## InYSn$_{2}$ (P4/mmm, No. 123)
r2SCAN-L results
cell volume per atom: 25.7 Å^3/atom

## BaLaO$_{2}$Cl (P4mm, No. 99)
r²SCAN results
cell volume per atom: 25.7 Å^3/atom

## HfTaZn (Fmmm, No. 69)
MACE-MPA-0 (machine-learned potential) results
cell volume per atom: 17.8 Å^3/atom

## CdIn$_{2}$SnAs$_{4}$ (I$\bar{4}$2m, No. 121)
GGA-PBEsol results
cell volume per atom: 28.1 Å^3/atom